{"compound": "amorphous InGaZnO₄ with a low mass density of 5.24 g cm⁻³", "system": "O atom (bonded to 2 In and 1 Ga; 3.28 Å from the defect) at interstitial H (charge +1; as a hydroxyl; nearest metals Zn at 2.4 Å, In at 2.6 Å, In at 2.9 Å, In at 3.1 Å and Ga at 3.2 Å)", "method": "r2SCAN meta-GGA", "remark": "such values missed their lab check; a learned potential made the glass", "C_Q (e²qQ/h) of ¹⁷O [MHz]": 5.44, "η (EFG)": 0.60}